Computed values

| Formula | Symmetry | Method | Mean atomic volume [Å3/atom] |
|---|---|---|---|
| rhombohedral InGaS3 | R3m, #160 | r2SCAN+rVV10 | 21.9 |